Simulation summary

crystal & case & functional & remark & result \\
\hline
amorphous SiO2 with 4.1 OH per nm² & reaction O-[C3H9Si]* + MoOF4 → O-MoOF3* + [C3H9Si]F at a full inhibitor layer of (dimethylamino)trimethylsilane (bound by SiMe3(NMe2) + H* → SiC3H9* + C2H7N; 2.8 per nm²), less one molecule per cell,, 1.45 nm² cell & HSE06-D3(BJ)//r2SCAN+rVV10 & not checked against measurements; one patch of a glass that a learned potential made; the slab has a lower form & transition-state energy (relative to the separated reactants) 1.03 eV; activation barrier (from the adsorbed state) 1.82 eV; reaction energy (from the separated reactants to the adsorbed products) -0.73 eV; reaction energy (from the separated reactants to the separated products) -0.39 eV \\
bare TiN(100) surface & reaction [C4H7O]* + Mo(cht)(CO)3 → [C4H7O]Mo(cht)(CO)2* + CO (Mo(cht)(CO)3 = tricarbonyl(cycloheptatriene)molybdenum) at a full inhibitor layer of butanal (bound by butanal → C4H7O* + ½ H2; 5.6 per nm²), less one molecule per cell,, 1.78 nm² supercell & optB88-vdW//r2SCAN+rVV10 & not checked against measurements; a spectator ligand has slipped on or left its metal; from a constrained structure, not a true saddle & transition-state energy (relative to the separated reactants) 1.12 eV; activation barrier (from the adsorbed state) 1.95 eV \\
bare W(110) surface & reaction Hf(NMe2)4 → C8H23HfN4* + H* (by C-H scission; Hf(NMe2)4 = tetrakis(dimethylamido)hafnium) at a full inhibitor layer of bis(dimethylamino)dimethylsilane (bound by SiMe2(NMe2)2 → SiC4H12N* + C2H6N*; 1.3 per nm²), 1.48 nm² supercell & r2SCAN+rVV10 & not checked against measurements; an unconfirmed saddle; the inhibitors move aside, over an unknown barrier & transition-state energy (relative to the separated reactants) 0.78 eV; activation barrier (from the adsorbed state) 1.56 eV; shift of the transition-state energy by the inhibitor (inhibited less uninhibited surface, each at its best site) 4.40 eV \\
bare Mo(110) surface & reaction MoO2Cl2 → MoO2Cl* + Cl* at a full inhibitor layer of pivalic acid (bound by tBuCOOH → C5H9O* + O* + ½ H2; 2.6 per nm²), 1.54 nm² supercell & optB88-vdW//r2SCAN+rVV10 & not checked against measurements; the top may be a constrained point on the way into the layer & transition-state energy (relative to the separated reactants) -0.07 eV \\
bare Cu(111) & reaction Hf(NMe2)4 → C8H23HfN4* + H* (by C-H scission; Hf(NMe2)4 = tetrakis(dimethylamido)hafnium) at a full inhibitor layer of 1,2,4-triazole (bound by triazole → C2H2N3* + ½ H2; 5.4 per nm²), 1.48 nm² cell & rev-vdW-DF2//r2SCAN+rVV10 & not checked against measurements; the inhibitors move aside, over an unknown barrier & transition-state energy (relative to the separated reactants) -0.41 eV; activation barrier (from the adsorbed state) 1.37 eV; reaction energy (from the separated reactants to the adsorbed products) -1.73 eV \\
Cu2O(100) with 5.6 bridging OH/nm² (model of native copper oxide) & reaction O-H* + Hf(NMe2)4 → O-Hf(NMe2)3* + HNMe2 (Hf(NMe2)4 = tetrakis(dimethylamido)hafnium) at a full inhibitor layer of aniline (bound by aniline + OH* → C6H6N* + H2O; 4.2 per nm²), less one molecule per cell,, 1.43 nm² supercell & HSE06-D3(BJ)//r2SCAN+rVV10 & not checked against measurements & transition-state energy (relative to the separated reactants) 0.64 eV; activation barrier (from the adsorbed state) 1.65 eV; reaction energy (from the separated reactants to the adsorbed products) 0.16 eV; reaction energy (from the separated reactants to the separated products) -0.44 eV \\
amorphous TiO2 with 4.1 OH per nm² & reaction O-[C4H12NSi]* + Ru(EtCp)2 → O-Ru(EtCp)* + [C4H12NSi]EtCp* (Ru(EtCp)2 = bis(ethylcyclopentadienyl)ruthenium) at a full inhibitor layer of bis(dimethylamino)dimethylsilane (bound by SiMe2(NMe2)2 + H* → SiC4H12N* + C2H7N; 2.0 per nm²), 1.46 nm² cell & HSE06-D3(BJ)//r2SCAN+rVV10 & not checked against measurements; one patch of a glass that a learned potential made & transition-state energy (relative to the separated reactants) 2.75 eV; activation barrier (from the adsorbed state) 3.65 eV; reaction energy (from the separated reactants to the adsorbed products) 1.91 eV \\
hydroxylated ZrO2(-111) in the monoclinic phase, with 4.5 bridging OH/nm² & reaction [C6H5N]H* + Hf(NMe2)4 → [C6H5N]Hf(NMe2)3* + HNMe2 (Hf(NMe2)4 = tetrakis(dimethylamido)hafnium) at a full inhibitor layer of aniline (bound by aniline + OH* → C6H6N* + H2O; 2.3 per nm²), less one molecule per cell,, 1.33 nm² supercell & rev-vdW-DF2//r2SCAN+rVV10 & not checked against measurements; the top may be a constrained point on the way into the layer & transition-state energy (relative to the separated reactants) -0.66 eV \\
amorphous Ta2O5 surface bearing 4.7 OH groups per nm² & reaction O-[C4H12NSi]* + MoO2Cl2 → O-MoOCl2(O[C4H12NSi])* at a full inhibitor layer of bis(dimethylamino)dimethylsilane (bound by SiMe2(NMe2)2 + H* → SiC4H12N* + C2H7N; 3.1 per nm²), 1.27 nm² supercell & optB88-vdW//r2SCAN+rVV10 & not checked against measurements; one patch of a glass that a learned potential made; the slab has a lower form & transition-state energy (relative to the separated reactants) 1.30 eV; activation barrier (from the adsorbed state) 2.23 eV; reaction energy (from the separated reactants to the adsorbed products) -0.11 eV \\
amorphous SiCN:H with a hydrogen content of 39 at.% (simulation cell Si36N22C28H54) & reaction Si-CH3 + HF → Si-F + CH4 of one molecule with one Si-CH3 bond, lowest identified by screening such bonds & rev-vdW-DF2 on r2SCAN+rVV10 geometries & barely checked against measurements; the glass is a bond-switching model; probably about 0.2 eV too low, to judge by coupled cluster on molecules & transition-state energy (relative to the free gas and the empty glass) 1.01 eV \\
amorphous Si3N4 with 4.3 NH2 and 4.3 NH per nm² & reaction N-H* + RuCpEt(CO)2 → N-RuEt(CO)2* + CpH (RuCpEt(CO)2 = dicarbonyl(cyclopentadienyl)(ethyl)ruthenium) at a full inhibitor layer of acetic acid (bound by AcOH + NH2* → C2H3O2* + NH3; 4.3 per nm²), 1.16 nm² cell & r2SCAN+rVV10 & not checked against measurements; its edge-sharing tetrahedra may be unusually reactive; one patch of a glass that a learned potential made; the slab has a lower form & transition-state energy (relative to the separated reactants) 1.97 eV; activation barrier (from the adsorbed state) 2.81 eV; shift of the transition-state energy by the inhibitor (inhibited less uninhibited surface, each at its best site) 1.10 eV; reaction energy (from the separated reactants to the adsorbed products) 1.14 eV; reaction energy (from the separated reactants to the separated products) 1.57 eV \\
bare Co(0001) surface & reaction [C2H3O2]* + Ru(EtCp)2 → EtCp* + [C2H3O2]Ru(EtCp)* (Ru(EtCp)2 = bis(ethylcyclopentadienyl)ruthenium) at a full inhibitor layer of acetic acid (bound by AcOH → C2H3O2* + ½ H2; 6.8 per nm²), 1.47 nm² supercell & r2SCAN+rVV10 & not checked against measurements; a surface atom is drawn up, over an unknown barrier; from a constrained structure, not a true saddle & transition-state energy (relative to the separated reactants) 5.79 eV; activation barrier (from the adsorbed state) 6.29 eV \\
amorphous Al2O3 slab with a coverage of 7.2 OH nm⁻², holding the O-Ru(PhEt)(Et-chd·H)* complex from addition of Ru(PhEt)(Et-chd) to O-H* & reaction Ru(PhEt)(Et-chd·H)* + H2 → RuH(PhEt)(Et-chd·H)* + H* (with that H on an atom that held the fragment), 1.11 nm² supercell & optB88-vdW//r2SCAN+rVV10 & not checked against measurements; a lower path may exist; one patch of a glass that a learned potential made; the reference surface relaxed to a lower form; the slab has a lower form; the surface rearranged as it relaxed & transition-state energy (relative to the separated reactants) 0.72 eV \\
amorphous HfO2 surface bearing 6.7 OH groups per nm² & reaction O-[C4H12NSi]* + Hf(NEtMe)4 → O-Hf(NEtMe)3* + [C4H12NSi]NEtMe (Hf(NEtMe)4 = tetrakis(ethylmethylamido)hafnium) at a full inhibitor layer of bis(dimethylamino)dimethylsilane (bound by SiMe2(NMe2)2 + H* → SiC4H12N* + C2H7N; 1.7 per nm²), 1.19 nm² supercell & rev-vdW-DF2//r2SCAN+rVV10 & not checked against measurements; a higher saddle may lie on the way; from a constrained structure, not a true saddle; one patch of a glass that a learned potential made; other bonds change too; the true top may be higher & transition-state energy (relative to the separated reactants) 1.08 eV; activation barrier (from the adsorbed state) 1.93 eV \\
bare Ru(0001) surface & reaction Hf(OiPr)4 → Hf(OiPr)3* + OiPr* (Hf(OiPr)4 = tetraisopropoxohafnium) at a full inhibitor layer of butanethiol (bound by BuSH → C4H9S* + ½ H2; 5.7 per nm²), less one molecule per cell,, 1.57 nm² supercell & r2SCAN+rVV10 & not checked against measurements; from a constrained structure, not a true saddle & transition-state energy (relative to the separated reactants) 3.19 eV; activation barrier (from the adsorbed state) 4.23 eV; shift of the transition-state energy by the inhibitor (inhibited less uninhibited surface, each at its best site) 6.10 eV \\
hydroxylated wurtzite ZnO(0001), with 5.6 bridging OH per nm² & reaction aniline → NHPh* + H* (by N-H scission), 1.08 nm² cell & r2SCAN+rVV10 & this method missed its lab check on barriers; the polar slab has an unscreened field & transition-state energy (relative to the separated reactants) -1.31 eV \\